At the DFT-HSE06 level, an interstitial Mo atom in 4H-SiC (space group P6₃mc, no. 186) (4H polytype, charge +2, spin 1, about Cs symmetry, nucleus: C with 4 Si at 1.85 to 1.89 Å, 4.02 Å from the atom with the most spin, mean of 2 alike) (remark: the ground state is unsure) shows a principal ¹³C hyperfine coupling constant of smallest magnitude of 4.97 MHz, an A(¹³C) principal value (second largest in magnitude) of 5.08 MHz, an A(¹³C) principal value (largest in magnitude) of 8.12 MHz and a core spin-polarisation contribution to the ¹³C Fermi contact term of -0.83 MHz.